Q: What does PBEsol on r2SCAN+rVV10 geometries give for perovskite-phase PbTiO3 with Zr occupying 1 of the Ti sites in 8 formula units (unstressed P4mm structure, pseudo-cubic axes ordered a ≤ b ≤ c) (remark: not checked against measurements; functionals give different forms of the perovskite cell)?
A: The mean Born dynamical charge of lead in the a direction is 3.75 e, the average Z*bb(Pb) is 3.75 e, the mean Pb Born charge Z* parallel to the c axis is 3.36 e, the mean Born dynamical charge of titanium in the a direction is 5.99 e, the average Z*bb(Ti) is 5.99 e and the mean Ti Born charge Z* parallel to the c axis is 5.18 e.